DFT results

According to transition-state theory on HSE06-D3(BJ)//r2SCAN+rVV10, the reaction H* + H* → H2(g) (recombinative desorption) at neighbouring atoms of two dimers in one row (Ge-H and Ge-H) on H-terminated Ge(001)-(2×1) with a single B atom as the dimer partner of the first atom (no H on B, 2.56 nm² cell) (remark: r2SCAN+rVV10 missed its lab check on barriers) has a log10 of the rate constant of crossing the barrier in s⁻¹ (300 °C) of -1.1, a log10 of the rate constant of crossing the barrier in s⁻¹ (400 °C) of 1.0 and a log10 of the rate constant of crossing the barrier in s⁻¹ (500 °C) of 2.6.
At the ωB97M-V//ωB97X-D3(BJ) level, the gas-phase dissociation Si(OMe)3(OEt)⁺ → Si(OMe)2(OEt)⁺ + OCH3 (remark: not checked against measurements) shows a dissociation energy at 0 K of 1.75 eV.
According to LAK + Landauer transport, interstitial oxygen in the asymmetric (-5 -3 4)/(-3 2 1) boundary with 31° misorientation in θ-phase CuAl2 (site ranked 12 of 88 from the most stable by a learned potential, 0.91 solute atoms per nm²) (remark: the same calculation in r2SCAN missed its lab check on pure metals' clean boundaries) has a specific resistance added to the clean boundary's of 0.053 fΩ m², a specific resistance of 1.09 fΩ m², a mean electron reflection probability (incident from the (-5 -3 4) grain) of 51.0 %, a mean electron reflection probability (incident from the (-3 2 1) grain) of 49.5 % and a Landauer conductance per area of 0.4622 ×10¹⁵ S/m².
At the RPBE on rescaled r2SCAN geometries level, an interstitial F atom (F_i) in cubic Ag [Fm-3m] (under 1 bar of F2, if no compound forms) (remark: not checked against measurements; beyond the dilute limit, so only a formal value) shows a log10 of the solubility in F atoms per host atom (100 °C) of 7.0, a log10 of the solubility in F atoms per host atom (400 °C) of 2.1 and a log10 of the solubility in F atoms per host atom (800 °C) of -0.1.
According to binary-encounter-Bethe (BEB) theory on Hartree-Fock orbitals with an ωB97M-V threshold, gaseous BiBr (name: bismuth monobromide) (remark: not checked against measurements) has a peak total electron-impact ionization cross section of 9.58 Å² and an electron energy at the peak of the ionization cross section of 52 eV.
According to ωB97X-D3(BJ), the transition state of the gas-phase reaction Mo(MeCp)(CO)2(NO) + Si(NH2)4 → Mo(NH2)(CO)2(NO) + Si(NH2)3(cyclo[C(CH3)CHCHCHCH]) (singlet path, step 2 of 2; second reactant: a molecular model of an amino group; surface modeled: silicon nitride) (remark: another of the model's groups binds in the highest saddle, which may lie too low) has a Mo-C distance (bond that the reaction breaks) of 2.44 Å, a Mo-C Mayer bond order (bond that the reaction breaks) of 0.80, a Si-N distance (bond that the reaction breaks) of 2.95 Å, a Si-N Mayer bond order (bond that the reaction breaks) of 0.09, a Mo-N distance (bond that the reaction forms) of 2.14 Å and a Mo-N Mayer bond order (bond that the reaction forms) of 0.72.
According to r2SCAN+rVV10, a 5-atom Cu cluster on bare monoclinic HfO2(-111) (lowest flat-lying form) has a shortest Cu-Cu distance within the cluster of 2.28 Å, a shortest distance to a surface O atom of 1.91 Å, a net Bader charge on the cluster of 0.21 e, a net Hirshfeld spin moment on the cluster of 0.7 μB and an adhesion energy against the free cluster frozen in this shape (positive if bound) of 4.86 eV.
According to ωB97M-V/SMD//B3LYP-D4, the aqueous cleavage of the Si-C bond of Si(OH)2F-CH2SiH3 (a cluster model of SiC or SiCO) by acid hydrolysis with H3O⁺ (3 further explicit waters, etchant at 1 mol/L, direct path with no adduct) (remark: this method missed its lab check; probably too high, as the hydronium must stay beside the bond) has a Gibbs energy barrier at 25 °C (largest rise from the reactants or any minimum reached first) of 172.2 kJ/mol, a log10 of the Eyring rate per bond in s⁻¹ (25 °C, 1 mol/L of etchant) of -17.4 and a log10 of the second-order Eyring rate constant per bond in L mol⁻¹ s⁻¹ (25 °C, dilute limit) of -17.4.
According to r2SCAN meta-GGA, an In atom (bonded to 5 O; 2.93 Å from the defect) at interstitial H (charge +1; as a hydroxyl; nearest metals In at 2.7 Å, In at 2.8 Å, In at 2.9 Å, In at 2.9 Å and In at 3.0 Å) in amorphous In-Ga-Zn-O (In:Ga:Zn = 2:3:1) (remark: not checked against measurements; a learned potential made the glass; without the cell's charged background, about 0.2 eV higher per unit of positive charge; with the core hole its sign may differ) has an initial-state In 1s binding-energy shift (relative to its element's mean in the defect-free film) of 0.17 eV and an initial-state In 1s binding-energy shift (relative to the same atom without the defect) of 0.11 eV.
According to PBE0-D3(BJ)/SMD//B3LYP-D4, the aqueous cleavage of the Si-O bond of Si(OH)2F-OSi(OH)3 (a cluster model of SiO2) by water (helped by NH3) (3 further explicit waters, etchant at 1 mol/L, associative path) (remark: this method missed its lab check; the change with temperature is unreliable) has a log10 of the Eyring rate per bond in s⁻¹ (80 °C, 1 mol/L of etchant) of 5.3.
At the HSE06 hybrid DFT level, a Pd-on-Zr substitution (Pd_Zr) in orthorhombic ZrO2 [Pca21] (with the pure elements as reservoirs) (remark: a hybrid suits this metal reservoir poorly; not checked against measurements) shows a formation energy with Fermi level at valence band top (charge -2) of 15.78 eV, a formation energy with Fermi level at valence band top (charge -3) of 19.46 eV and a formation energy with Fermi level at valence band top (charge -4) of 23.66 eV.
At the PBEsol on rescaled r2SCAN geometries level, a freestanding [110]-oriented nanowire, 1.2 nm in diameter, of cubic AlRh [Pm-3m] (36 atoms per repeat, as Al18Rh18) (remark: a slightly lower magnetic state may exist) shows a density of states at the Fermi level of 0.710 states/(eV atom).
According to DFT-LDA, perovskite SrTiO3 with 1 Y_Ti and 1 Nb_Ti substitutions in 4 formula units (lowest arrangement found, stress-free, space group P1, pseudocubic axes a ≤ b ≤ c, single domain at 0 K and fixed strain) (remark: the same calculation in r2SCAN+rVV10 missed its lab check; the cell is polar, so this may be a frozen ferroelectric's response; omits the quantum motion that keeps real SrTiO3 non-polar) has a mean static permittivity of 46.0, a static permittivity along a of 40.1, a static permittivity along b of 38.9 and a static permittivity along c of 59.0.
According to HSE06 on r2SCAN geometries, an In atom (bonded to 5 O; 3.99 Å from the defect) at an O vacancy holding two H (charge 0; as two H on metals; the missing O was bonded to 2 In, 1 Ga and 1 Zn; nearest metals Ga at 2.2 Å, Zn at 2.2 Å, In at 2.2 Å, In at 2.3 Å and In at 3.6 Å) in amorphous In-Ga-Zn oxide (In:Ga:Zn = 10:1:1) (remark: such values missed their lab check, which had only other elements; a learned potential made the glass) has a quadrupole coupling C_Q of ¹¹⁵In of -351 MHz.
At the harmonic transition-state theory on r2SCAN+rVV10//rev-vdW-DF2 level, the ligand-dissociation step Ru(CH3C(O)CHC(CH2)O)* ⟶ Ru* + CH3C(O)CHC(CH2)O* at the Ru(10-15) surface (remark: the same calculation in rev-vdW-DF2 missed its lab check on barriers; no saddle, and the path may rise further) shows a log10 of the forward rate constant in s⁻¹ (200 °C) of 1.8, a log10 of the forward rate constant in s⁻¹ (300 °C) of 3.8, a log10 of the forward rate constant in s⁻¹ (400 °C) of 5.2 and a log10 of the backward rate constant in s⁻¹ (300 °C, per site at unit coverages) of 6.0.
At the rev-vdW-DF2//r2SCAN+rVV10 level, the reaction Cd* + 2 F* → Cd vacancy + CdF2(g) at a top Cd atom (originally bonded to 7 F) on (111) CdF2 (1.50 nm² cell) (remark: not checked against measurements) shows a desorption energy of the etch product of 3.79 eV.